Formula; Symmetry; Case; lab value; Functional; Remark; Formation energy [eV per atom]
orthorhombic CsAsBr4; Cmmm; -; -; LDA; doubtful: it includes the strain energy of another functional's geometry; -1.1
rhombohedral copper iron selenide (CuFeSe2); R-3m; started as R-3m; -; LDA; doubtful: it includes the strain energy of another functional's geometry; -0.1
trigonal HfSiC2; P3m1; -; -; PBE; -; -0.1
monoclinic Ir4SiGe3; Cm; -; -; r2SCAN+rVV10; -; -0.3
monoclinic TiNbN2; P2/m; -; -; PBEsol; doubtful: it includes the strain energy of another functional's geometry; -1.8
orthorhombic Co4HfZrSi4; Cmmm; -; -; PET-OMat-S (machine-learned potential); -; -0.8
Li3La; Fm-3m; -; -; PET-OMat-S (machine-learned potential); -; 0.2
orthorhombic LiSbCr4O8; Imm2; -; -; PW91; -; -2.0
bixbyite alumina; -; -; Al2O3 (α, R-3c): formation enthalpy = -1675.7 kJ/mol; SevenNet-l3i5 (machine-learned potential); -; -3.0
trigonal Ge2In2O5; P-3m1; -; -; r2SCAN; doubtful: it includes the strain energy of another functional's geometry; -1.1
trigonal ScInAlN3; P3m1; -; -; WC; -; -1.0
rhombohedral LiAsNF; R3m; -; -; PBE+D3(BJ); -; -1.2
In3Ga2AlSb6; Cm; -; -; PBEsol; -; -0.1
tetragonal Y2InGa5; I4/mmm; -; -; MACE-MPA-0 (machine-learned potential); -; -0.5
orthorhombic PdPt3Si4; Amm2; -; -; PBEsol; -; -0.7
hexagonal NaLiHg; P-6m2; -; -; RPBE; -; -0.2
trigonal Mg3CdZn2O6; P3m1; -; -; AM05; doubtful: it includes the strain energy of another functional's geometry; -1.9
Hf2Zr3TaN6; P3m1; -; -; LDA; doubtful: it includes the strain energy of another functional's geometry; -2.0
cubic niobium-germanium (Nb3Ge); Pm-3m; -; -; PBE; -; -0.2
rhombohedral In4AlAs5; R3m; -; -; PBE; -; -0.3
trigonal Sn4PtS10; P-3m1; -; -; PET-OMAD-S (machine-learned potential); doubtful: it includes the strain energy of another functional's geometry; -0.4
tetragonal CsKAgGaCl6; P42/mmc; -; -; PET-OMat-S (machine-learned potential); -; -1.5
Y6InAlN8; C2/m; -; -; LDA; -; -1.7
tetragonal BaAuTeF; P4/nmm; -; -; r2SCAN; doubtful: it includes the strain energy of another functional's geometry; -2.0